We ran MACE-MPA-0 (machine-learned potential) on MgSc2GeO6 [R3] and found that its V/N is 10.9 A^3/atom.
When Be₂SnPbAs₄ [I4̄] is calculated with r2SCAN, the V/N is 22.8 A^3/atom.
When AgPtB [P3̄m1] (-1% uniaxial strain along [11-20]) is calculated with r2SCAN, the σ (uniaxial, tension positive) is -0.092 GPa.
We ran PET-MAD-S 1.6 (machine-learned potential) on BaAg2Pd [Cmcm] and found that its V/N is 24.8 A^3/atom.
When Cs₅AgAs₂ [R3̄m] is calculated with WC, the E_f is -0.50 eV atom⁻¹.
When La₆CoSn₂ [P6̄2m] (+0.75% biaxial strain in the (0001) plane) is calculated with r2SCAN, the strain component in the direction normal to (0001) is -0.725 %.
We ran AM05 on K4Cd4As2BiSb [I4mm] (-2.4% biaxial strain in the (110) plane) and found that its E(ε) − E(0) is 6.445 meV/atom and its ⟨σ∥⟩ (tension positive) is -1.521 GPa.
When ZrTiSe₂Te₂ [P3m1] is calculated with r²SCAN+D3(BJ), the lattice constant a is 3.774 Å, the cell parameter along the c axis is 12.87 Å, the theoretical density is 5.775 g/cm^3, the mean nearest-neighbour distance is 2.689 Å, the shortest Ti nearest-neighbour distance is 2.556 Å and the largest Ti–ligand distance in the first coordination shell is 2.808 Å.
We ran AM05 on KNaSrCaI6 [R3] (remark: doubtful: it includes the strain energy of another functional's geometry) and found that its E_f is -1.59 eV atom⁻¹.
We ran DD-PBE0 on Ga₂Se₂Te [I4₁md] (+1% biaxial strain in the (100) plane) and found that its computed minimum direct band gap is 2.528 eV.
When NdRu2CP [Cmcm] is calculated with OFR2, the mean density of states in a window of roughly ±0.2 eV centred on EF is 0.668 states/eV per atom, the near-EF spin polarization is 44.38 % and the largest single-site spin moment (m_max) is 2.326 Bohr magnetons.
When CaHgPH [R3̄m] is calculated with PBEsol, the average electron effective mass is 0.06 m0.